Simulation summary

At the hybrid DFT (HSE06) level, a complex of a tantalum atom occupying a hafnium lattice site and a silicon atom occupying a hafnium lattice site in HZO (HfZrO4) in Pc, no. 7 (polar orthorhombic phase, Hf and Zr in alternate (001) planes, charge 0, spin 1/2, about C1 symmetry, nucleus: O with 1 Ta at 2.06 Å, 1 Hf at 2.12 Å and 1 Zr at 2.13 Å, 2.06 Å from the atom with the most spin) (remark: this charge is never the stable one) shows a ¹⁷O principal hyperfine coupling constant (smallest in magnitude) of -2.18 MHz, an intermediate-magnitude principal value of the ¹⁷O hyperfine tensor of 6.71 MHz, an oxygen-17 hyperfine interaction tensor eigenvalue farthest from zero of 8.01 MHz and a core correction A_1c to the ¹⁷O Fermi-contact hyperfine coupling of 0.65 MHz.